{"formula": "CCH2CH2CCCHCHC* dissociation into CCH2CH2C* and CCHCHC* on N-precovered Ir(111) (3.9 N/nm²)", "case": "surface cell area 1.03 nm²", "xc": "RPBE//rev-vdW-DF2", "barrier height from the adsorbed reactant to the transition state [eV]": 1.67, "activation energy of the reverse reaction from the separately adsorbed products [eV]": 1.55, "ΔEa,app (covered − clean), with gas-phase reference states [eV]": 1.45}
{"formula": "the reaction CH2CHCH* → CH2CCH* + H* on Rh(100)", "xc": "rev-vdW-DF2", "remark": "this method missed its lab check", "barrier height from the adsorbed reactant to the transition state [eV]": 0.24}
{"formula": "N2O* → NO* + N* on Ru(0001) precovered with 4.9 C2H5/nm²", "case": "surface cell area 1.02 nm²", "xc": "r²SCAN+rVV10//rev-vdW-DF2", "remark": "the same calculation in rev-vdW-DF2 missed its lab check on clean surfaces' barriers; the layer has a lower arrangement that the search missed; the layer rearranges into a higher form than its reference, and a lower one may exist; the search may have missed a lower arrangement of the layer", "barrier height from the adsorbed reactant to the transition state [eV]": 0.17, "activation energy of the reverse reaction from the separately adsorbed products [eV]": 2.43, "ΔEa,app (covered − clean), with gas-phase reference states [eV]": 0.04}
{"formula": "H2O* → OH* + H* on Mo(110) precovered with 2.9 (CH3)3CN/nm²", "case": "surface cell area 1.75 nm²", "xc": "rev-vdW-DF2", "remark": "this method missed its lab check on clean surfaces' barriers", "barrier height from the adsorbed reactant to the transition state [eV]": 0.31, "activation energy of the reverse reaction from the separately adsorbed products [eV]": 1.90}
{"formula": "AlH2I(ads) → AlHI(ads) + H(ads) on Al-terminated NiAl(100)", "xc": "r²SCAN+rVV10//rev-vdW-DF2", "remark": "the same calculation in rev-vdW-DF2 missed its lab check", "barrier height from the adsorbed reactant to the transition state [eV]": 0.59, "transition-state energy relative to the gas-phase reactant [eV]": -2.58}
{"formula": "cyclo[CCHCHCHCH](a) → CHCHCHCCH(a) step on a CoSi2(110) slab with mixed Co–Si termination", "xc": "optB88-vdW//rev-vdW-DF2", "remark": "the same calculation in rev-vdW-DF2 missed its lab check; the saddle is mainly another motion than the bond's breaking", "barrier height from the adsorbed reactant to the transition state [eV]": 1.17}
{"formula": "the reaction CH3CHC* → CH2CHC* + H* on Al-terminated D023-ZrAl3(110)", "xc": "r²SCAN+rVV10//rev-vdW-DF2", "remark": "the same calculation in rev-vdW-DF2 missed its lab check", "barrier height from the adsorbed reactant to the transition state [eV]": 1.24}
{"formula": "the reaction SiH3CH3* → SiH2CH3* + H* on Ni/Si-terminated NiSi(111) precovered with 1.7 CH2CHCH2 per nm²", "case": "1.16 nm² cell", "xc": "RPBE//rev-vdW-DF2", "remark": "the reactant is unbound in this method, so this means little", "barrier height from the adsorbed reactant to the transition state [eV]": 0.22}
{"formula": "dissociation of adsorbed C2H6 into 2 adsorbed CH3 on the Si-terminated Mo5Si3(110) surface", "xc": "r²SCAN+rVV10//rev-vdW-DF2", "remark": "the same calculation in rev-vdW-DF2 missed its lab check", "barrier height from the adsorbed reactant to the transition state [eV]": 2.53, "transition-state energy relative to the gas-phase reactant [eV]": 2.27}